amorphous In-Ga-Zn oxide (In:Ga:Zn = 1:3:2), Ga atom (neighbours O at 1.81, 1.84, 1.85 and 1.90 Å; nearest metal Ga at 2.81 Å; 4.28 Å from the defect) at interstitial H (charge 0; as H on metal; nearest metals Zn at 1.7 Å, Ga at 2.8 Å, Ga at 2.8 Å, Zn at 3.0 Å and Zn at 3.1 Å) by HSE06 on r²SCAN geometries (remark: a learned potential made the glass; the structure isn't a minimum in HSE06; this method's Ga and In couplings were 30 to 70% too small in two measured radicals; the isotropic part lacks core polarization; this form is never the stable one in HSE06) => isotropic average Tr(A)/3 of the ⁶⁹Ga hyperfine tensor 29.6 MHz, principal hyperfine parameter Aii(⁶⁹Ga), smallest by absolute value 26.6 MHz, ⁶⁹Ga hyperfine coupling Ayy (intermediate-magnitude principal value) 27.1 MHz, ⁶⁹Ga hyperfine tensor eigenvalue of greatest magnitude 35.2 MHz
Si3N4 (amorphous, 4.3 NH2 + 4.3 NH per nm²), surface N atom (bonded to H and 2 Si, and to Hf of the adsorbate; donating an H bond to N; 0.9 Å below the adsorbate-free surface's top heavy atom) beside reacted HfBr4 (split into Br3Hf (on N) and Br (on Si)), θ = 0.86 nm⁻² by r²SCAN on r²SCAN+rVV10 geometries (remark: one small patch, and a learned potential made the glass; the surface is metastable, as it has a lower form; other products may be lower) => N Bader charge (ground state) -1.94 e, Bader charge of N with the core hole (hole charge included) -1.62 e
amorphous InGaZnO_x (In/Ga/Zn molar ratio 1/1/2), O atom (bonded to 1 In, 1 Ga and 1 Zn at 1.85 to 2.13 Å), undefected host, quenched structure no. 3 by LAK on r²SCAN geometries (remark: such values missed their lab check; a learned potential made the glass) => ¹⁷O quadrupolar coupling constant C_Q 4.20 MHz
initially pristine wurtzite-phase ZnO (10-10) after 1 O → 2 F exchange at 4.5 O per nm², reaction O(surface) + F2(g) → 2 F(surface) + 1/2 O2(g), A = 1.34 nm² per surface cell by r²SCAN+rVV10 (remark: not checked against measurements) => avg. reaction energy, zero to current coverage -4.75 eV
low-density a-InGaZnO4 (ρ = 5.53 g/cm³), 13 O atoms (those within 4 Å of the defect) at an O vacancy (charge 0; the missing O was bonded to 2 In and 1 Ga; nearest metals Ga at 1.2 Å, In at 1.8 Å, In at 2.6 Å, Ga at 3.3 Å and Zn at 3.6 Å) by r2SCAN (remark: not checked against measurements; a learned potential made the glass) => average defect-induced change in the initial-state O 1s binding energy of the same atoms -0.15 eV
gas-phase reaction Ga(NMe2)3 + NH3 → Ga(NH2)(NMe2)2 + HNMe2 by transition-state theory on ωB97M(2)//PBE0-D3(BJ) (remark: not checked against measurements; the barrier from the reactants' complex may be much higher) => log10 of the pseudo-first-order rate coefficient (s⁻¹) at 200 °C under 100 Pa of the co-reactant 1.9, log10 of the pseudo-first-order rate coefficient (s⁻¹) at 300 °C under 100 Pa of the co-reactant 2.1, log10 of the pseudo-first-order rate coefficient (s⁻¹) at 400 °C under 100 Pa of the co-reactant 2.2
a-In-Zn-O (In:Zn = 5:1) containing an H_i defect, charge state q = +1, hydroxyl with r(O–In) = 2.26, 2.26, 2.30 Å and r(H···O) = 1.59 Å to the next O by r2SCAN (remark: a learned potential made the glass; this method's wavenumbers just missed their lab check) => O-H stretching vibration wavenumber without anharmonic correction 2657 1/cm, length of the O–H bond 1.020 Å, Bader charge on H 0.61 e
tetragonal WSi2 (tungsten disilicide) [I4/mmm], Ru hopping between interstitial positions by r2SCAN => μ(Ru) at the transition state 0.36 μ_B, defect relaxation volume in the saddle-point configuration 25.8 Å3, minimum Ru-Si distance at the transition state 2.14 Å, minimum Ru-W distance at the transition state 2.45 Å
rutile stannic oxide, Fe_Sn defect, charge -1, spin 5/2, about D2h symmetry, nucleus: Sn with 6 O at 2.04 to 2.09 Å, 3.16 Å from the atom with the most spin, mean of 2 alike by PBEsol on HSE06 geometries => net spin within the atom's Voronoi cell 0.006 electrons
gas-phase dissociative ionization e⁻ + nPrNH2 → CH3CH2CH2NH + H⁺ + 2 e⁻, parent molecule: propylamine by B2GP-PLYP-D3(BJ)//ωB97X-D3(BJ) (remark: this method's mean absolute error is over its lab check's limit) => Eth (thermochemical, 0 K) 17.68 eV
8-formula-unit anatase TiO2 supercell with 3 Sn substituted for Ti, single stress-free SQS cell, P2, axes as in undistorted anatase, a ≤ b, mechanically clamped monodomain at 0 K by r²SCAN+rVV10 with PBEsol's Born charges and ε∞ (remark: this method missed its lab check) => mean zero-frequency dielectric permittivity ε(0) 34.8, total (electronic + ionic) dielectric constant along a 43.1, static dielectric constant along b 43.1, static dielectric constant along c 18.1
bare W(110), reaction [C2H5O]* + Hf(NMe2)4 → NMe2* + [C2H5O]Hf(NMe2)3 (Hf(NMe2)4 = tetrakis(dimethylamido)hafnium) at a full inhibitor layer of ethanol (bound by EtOH → C2H5O* + ½ H2; 6.7 per nm²), 1.48 nm² cell by optB88-vdW//r²SCAN+rVV10 (remark: not checked against measurements; the separated products may be too high) => ΔE, separated reactants → separated products 1.05 eV
Cl(ads) on Mo(321) predosed with Si to 16.2 atoms per nm², lateral cell area: 1.11 nm² by rev-vdW-DF2 (remark: the surface itself rearranges) => smallest bond length between Cl of the adsorbate and Si of the surface 2.09 Å
charge-compensated Y/Sc co-doped polar orthorhombic HfO2 (Pca2_1) with Y on 3.12% and Sc on 3.12% of cation sites and vacancies on 1.56% of O sites, fully relaxed, one Hf30YScO63 special quasirandom structure (SQS), single-domain, x_1 along the long axis and x_3 along P, with P referenced to fluorite by PBEsol (remark: not checked against measurements) => stiffness matrix element C44 85 GPa, stiffness matrix element C55 84 GPa, stiffness matrix element C66 120 GPa
zinc-blende GeSi, Sb_Ge defect, atoms exchanged with reservoirs of the pure elements by HSE06 (remark: not checked against measurements) => formation energy with the Fermi level at midgap 0.78 eV, q minimizing the formation energy E_f(q) at EF = Eg/2 above the VBM 1 e, formation energy in the +1 charge state with the Fermi level at the valence band maximum 0.23 eV
wurtzite gallium(III) nitride, V_Ga–Fe_Ga center, charge -2, spin 3, about C1 symmetry, nucleus: Ga with 4 N at 1.93 to 1.95 Å, 3.21 Å from the atom with the most spin by DD-PBE0 on HSE06 geometries => ⁶⁹Ga quadrupole coupling constant -4.04 MHz, net spin within the atom's Voronoi cell 0.009 electrons
hydrogen interstitial close to the amorphous Al2O3/amorphous InGaZnO4 interface, distance to interface 2 = 1.7 Å, in a-InGaZnO4, CN(O) = 1 at q = +1, CN(In) = 1 at q = -1 by HSE06 (remark: one site in one model; one charge is only metastable; the glass itself may hold the carrier; this method missed its lab check; includes rebonding) => mass-weighted displacement ΔQ between charge states +1 and -1 20.8 amu^½ Å
layered hexagonal Al0.75Sc0.25N co-doped with 4.17 cat% Ca and 4.17 cat% Zr, held flat, σ = 0, single SQS configuration, Al32Sc12Zr2Ca2N48 by r2SCAN (remark: the same calculation in HSE06 missed its lab check) => theoretical VBM–CBM gap (counting any defect levels) 2.02 eV
O-site vacancy in amorphous quaternary In–Ga–Zn–O, In:Ga:Zn = 3:2:1, averaged over samples by r²SCAN + transition-state theory (remark: a learned potential made the glass; not checked against measurements) => lg(D / cm² s⁻¹) at 100 °C, Fermi level at EC, with trapping at charge 0 -17.9, lg(D / cm² s⁻¹) at 200 °C, Fermi level at EC, with trapping at charge 0 -14.4, lg(D / cm² s⁻¹) at 300 °C, Fermi level at EC, with trapping at charge 0 -12.2, lg(D / cm² s⁻¹) at 400 °C, Fermi level at EC, with trapping at charge 0 -10.6
the product complex of the gas-phase ligand exchange BCl3 + AlH3 → BHCl2 + AlH2Cl, singlet by ωB97X-D3(BJ) => Cl–Al Mayer BO (additional inter-reactant bond) 0.78, net Hirshfeld charge on the first reactant moiety -0.24 e
amorphous InGaZnO_x (In/Ga/Zn molar ratio 3/1/2), Ga atom (neighbours O at 1.84, 1.84, 1.87 and 1.87 Å; nearest metal Zn at 2.86 Å; 3.72 Å from the defect) at interstitial H (charge +1; as a hydroxyl; nearest metals Zn at 2.3 Å, Zn at 2.3 Å, Zn at 2.5 Å, In at 2.6 Å and In at 2.7 Å) by HSE06 ΔSCF on r²SCAN geometries (remark: not checked against measurements; a learned potential made the glass; without the cell's charged background, about 0.2 eV higher per unit of positive charge) => Ga 2p chemical shift in binding energy, referenced to the average of all Ga sites in the defect-free film -0.03 eV
cubic dysprosia, Sb_Dy defect, substitutional site 8a, coordination number 6 with O ligands, mean bond length at the site 2.28 Å by r²SCAN with HSE06 band edges => zero-phonon line (ZPL) for hole capture at q = 0 2.78 eV, relaxation energy E_rel (hole capture, initial charge 0) 1.19 eV, average vibrational quantum for hole capture by a center of charge 0 52 meV, lower bound on the HR factor for hole capture at charge 0 23.0, crossing-point barrier for nonradiative multiphonon hole capture by the center in charge state 0 0.53 eV, photoluminescence linewidth at 300 K for recombination of a valence-band hole with the defect in charge state 0 0.67 eV
coincidence interface of Mo(110) with TiN(001), domain-matched at 12:10 surface unit cells, 26.2° twist, TiN carrying strains of -1.9% and -4.1% by r²SCAN+rVV10 (remark: the same calculation in r2SCAN missed its lab check; an idealized interface; the partner is strained, as a thick film wouldn't be) => interfacial work of adhesion 2.82 J/m², work of separation, with each side retaining its own interfacial atoms 3.62 J/m²
gas-phase formation of Cu(SiCl3) and SiCl4 from CuCl and Si2Cl6 by silylation by ωB97X-D3(BJ) => entropy of the singlet transition state relative to the separated reactants at 298 K and 1 bar -156.3 J/(mol K), vibrational zero-point component of Δ‡H on the singlet PES referenced to the separated reactants 2.3 kJ mol⁻¹